DFT results

We ran DFT (r2SCAN) on interstitial fluorine in amorphous gallium zinc oxide (Ga:Zn = 2:1) (at a site where it rests at charge -1 as a fluoride ion, with F bonded to Ga at 1.84 Å, Fermi level at the conduction band minimum, against ½F2) (remark: a learned potential made the glass; not checked against measurements; one site in one model) and found that its formation energy (charge -1) is -3.18 eV. When a single N₂ molecule in an interstitial position in amorphous 1:2 Ga-Zn oxide (relative to N₂ gas with E_F at the conduction band minimum, for a void-adjacent site whose q = 0 configuration is N₂ bound end-on to Zn at 2.33 Å, distal N not metal-bound) is calculated with HSE06 (relaxed in HSE06) (remark: a learned potential made the glass; not checked against measurements; without dispersion; one site in one model), the formation energy (charge 0) is 0.52 eV. When SiH3SiH2 adsorbed on Ru/Si-terminated CsCl-type RuSi(110) precovered with 16.5 Ru per nm² (0.97 nm² of surface per periodic cell) is calculated with rev-vdW-DF2 (remark: this method missed its lab check on clean surfaces; the program warned about an electronic state; an adsorbed state may be short-lived), the formation energy (against SiH4(g) and H2(g)) is -2.34 eV. We ran r2SCAN+rVV10//rev-vdW-DF2 on SiH₃SiH₂SiH₂ adsorbed on Co-precovered (5.4 nm⁻²) Si-terminated CoSi₂(111) (1.12 nm² of surface per periodic cell) (remark: the same calculation in rev-vdW-DF2 missed its lab check on clean surfaces; may include the slab's own magnetism; an adsorbate has partly split) and found that its formation energy (against SiH4(g) and H2(g)) is -3.97 eV. When interstitial oxygen close to the interface of m-HfO₂(001) with amorphous SiO₂ (5.2 Å into the amorphous SiO2 from interface 2, bonded to 1 O + 2 Si at charge +1, bonded to 2 Si at charge -2, Fermi level at the VBM of monoclinic HfO2, against O2 molecules) is calculated with HISS (remark: one site in one model; not checked against measurements), the formation energy (charge +1) is 1.03 eV, the formation energy (charge 0) is 1.38 eV and the formation energy (charge -1) is 4.99 eV. We ran rev-vdW-DF2 on CHOH adsorbed on Mo(321) with a precoverage of 1.2 C₆H₆ nm⁻² (1.67 nm² of surface per periodic cell) (remark: this method missed its lab check on clean surfaces) and found that its formation energy (against CH4(g), H2O(g) and H2(g)) is 0.96 eV. We ran RPBE//rev-vdW-DF2 on CH₂OH adsorbed on the Rh(111) surface precovered with 11.9 × 10^14 F atoms/cm² (1.01 nm² of surface per periodic cell) (remark: the same calculation in rev-vdW-DF2 missed its lab check on clean surfaces; includes a transfer of charge that depends on the cell, and is probably overstated) and found that its formation energy (against CH4(g), H2O(g) and H2(g)) is 0.61 eV. We ran rev-vdW-DF2 on atomic Ir adsorbed on Si-terminated IrSi(011) (axes b < a < c) precovered with 5.1 F per nm² (1.57 nm² cell) (remark: this method missed its lab check on clean surfaces; the surface itself rearranges) and found that its formation energy (against Ir(s)) is 1.28 eV and its change in adsorption energy from the clean surface (positive if weaker) is 0.08 eV. We ran r2SCAN+rVV10//rev-vdW-DF2 on SiFCH₃ adsorbed on tetragonal MoSi₂(110) with mixed Mo/Si termination (remark: the same calculation in rev-vdW-DF2 missed its lab check) and found that its formation energy (against CH4(g), SiH4(g), HF(g) and H2(g)) is -1.68 eV. We ran DFT (r2SCAN) on interstitial O near the interface of orthorhombic Hf0.5Zr0.5O2(100) on amorphous SiO2 (0.4 Å into the orthorhombic Hf0.5Zr0.5O2 from interface 2, bonded to 1 Hf + 1 Si + 1 Zr at charge +2, bonded to 1 Hf + 1 Si + 1 Zr at charge -2, Fermi level at the VBM of orthorhombic Hf0.5Zr0.5O2, against O2 molecules) (remark: one site in one model; the defect moves or rebonds away from this site; not checked against measurements) and found that its formation energy (charge +1) is -0.31 eV, its formation energy (charge 0) is 0.39 eV, its formation energy (charge -1) is 2.76 eV and its formation energy (charge -2) is 3.64 eV. We ran HISS on H interstitial near the GeO₂–Ge(111) interface (2.2 Å into the amorphous GeO2 from interface 1, bonded to 1 O at charge +1, bonded to 1 O at charge -1, Fermi level at the VBM of Ge, against H2 molecules) (remark: one site in one model; the H stays a proton, with its electrons on the stack's own atoms; not checked against measurements) and found that its formation energy (charge 0) is 0.67 eV and its formation energy (charge -1) is 1.48 eV. When the N-for-O substitution in amorphous In-Zn oxide with 1 In to every 5 Zn (site: O, original coordination: 2 Zn (2.08, 2.08 Å) + 2 In (2.20, 2.31 Å), Fermi level: CBM, reference states: ½N₂ and ½O₂) is calculated with DFT (r2SCAN) (remark: a learned potential made the glass; not checked against measurements, and a related check on crystals missed; one site in one model; includes a lasting rearrangement of the glass), the formation energy (charge +1) is 4.96 eV. We ran optB88-vdW//rev-vdW-DF2 on SiH2Cl adsorbed on Ni-terminated δ-Ni2Si(100) (axes b < a < c) precovered with 2.9 CH2CHCH2 per nm² (1.05 nm² cell) (remark: the same calculation in rev-vdW-DF2 missed its lab check on clean surfaces; the layer rearranges into a higher form than its reference, and a lower one may exist) and found that its formation energy (against SiH4(g), HCl(g) and H2(g)) is -1.99 eV and its change in adsorption energy from the clean surface (positive if weaker) is 0.52 eV. We ran DFT (r2SCAN) on F interstitial in amorphous In-Ga-Zn-O (In:Ga:Zn = 2:3:1) (site where it relaxes to a fluoride ion in charge state -1, F coordinated to two Ga atoms at 1.99 and 1.99 Å, E_F at the CBM, relative to ½F₂) (remark: a learned potential made the glass; not checked against measurements; one site in one model; may include the glass's own relaxation) and found that its formation energy (charge -1) is -3.24 eV. When Ni(cyclo[C(CHCH₃)CHCHCHCH]) on the Al-terminated NiAl(100) surface is calculated with r2SCAN+rVV10//rev-vdW-DF2 (remark: the same calculation in rev-vdW-DF2 missed its lab check), the formation energy (against Ni(s), CH4(g) and H2(g)) is 5.62 eV. We ran r2SCAN+rVV10//rev-vdW-DF2 on CH₃O adsorbed on the Ir(111) surface precovered with 9.7 × 10^14 O atoms/cm² (1.03 nm² of surface per periodic cell) (remark: the same calculation in rev-vdW-DF2 missed its lab check on clean surfaces; the layer rearranges into a higher form than its reference, and a lower one may exist; the search may have missed a lower arrangement of the layer) and found that its formation energy (against CH4(g), H2O(g) and H2(g)) is 1.62 eV and its change in adsorption energy from the clean surface (positive if weaker) is 0.53 eV. When SiH₂CH₃ adsorbed on the Si-precovered (13.7 nm⁻²), Co/Si-terminated (100) surface of CoSi (1.17 nm² of surface per periodic cell) is calculated with RPBE//rev-vdW-DF2 (remark: the same calculation in rev-vdW-DF2 missed its lab check on clean surfaces), the formation energy (against CH4(g), SiH4(g) and H2(g)) is -0.25 eV and the change in adsorption energy from the clean surface (positive if weaker) is 0.00 eV. When interstitial H near the interface of pseudomorphic Ge on Si(001) (5.8 Å from interface 1 into the Ge, 2×Ge bonds at Q = +1, 1×Ge bonds at Q = -1, E_F at Ge valence-band top, chemical potential from the isolated H₂ molecule) is calculated with hybrid DFT (HSE06) (remark: one site in one model; a charge may be bound only by the small cell; not checked against measurements), the formation energy (charge 0) is 2.03 eV. When Ti(HN(CH3)2)(N(CH3)2)Cp(NH) adsorbed on N/Ti-terminated TiN(100) is calculated with rev-vdW-DF2 (remark: this method missed its lab check; some starts fell apart, so it may be short-lived), the formation energy (against Ti(s), CH4(g), NH3(g) and H2(g)) is 5.87 eV. When interstitial O in amorphous In-Ga-Zn oxide (In:Ga:Zn = 10:1:1) (at a site where it rests at charge 0 as a peroxide ion, with O bonded to In at 2.17 Å, In at 2.21 Å, and O bonded to In at 2.16 Å, In at 2.24 Å, Fermi level at the conduction band minimum, against ½O2) is calculated with hybrid DFT (HSE06) (remark: a learned potential made the glass; not checked against measurements, and a related check on crystals missed; one site in one model), the formation energy (charge -2) is 0.03 eV. We ran RPBE//rev-vdW-DF2 on SiH3SiHSiH3 adsorbed on Si-terminated tetragonal WSi2(112) precovered with 12.9 O per nm² (1.24 nm² cell) (remark: the same calculation in rev-vdW-DF2 missed its lab check on clean surfaces; the surface itself rearranges; may include a further rebuilding of the surface) and found that its formation energy (against SiH4(g) and H2(g)) is 0.66 eV and its change in adsorption energy from the clean surface (positive if weaker) is 0.98 eV. When interstitial N near the interface of SiO2 on Si3N4 (1.2 Å into the amorphous SiO2 from interface 1, bonded to 1 N at charge +3, bonded to 3 Si at charge -3, Fermi level at the VBM of amorphous Si3N4, against N2 molecules) is calculated with hybrid DFT (HSE06) (remark: one site in one model; includes a wider rearrangement of the stack; the defect moves or rebonds away from this site; not checked against measurements), the formation energy (charge -2) is 8.00 eV. We ran DFT (r2SCAN) on near-interface N_O in an a-HfO₂/a-InGaZn₄O₇ stack (2.9 Å into the amorphous InGaZn4O7 from interface 2, at a site bonded to 1 Ga + 3 Zn, Fermi level at the VBM of amorphous InGaZn4O7, against N2 molecules and O2 molecules) (remark: one site in one model; not checked against measurements) and found that its formation energy (charge 0) is 4.66 eV and its formation energy (charge -1) is 5.66 eV. We ran rev-vdW-DF2 on Cu(P(CH3)3)Cp adsorbed on Cu(111) (remark: this method missed its lab check) and found that its formation energy (against Cu(P(CH3)3)Cp(g)) is -1.71 eV.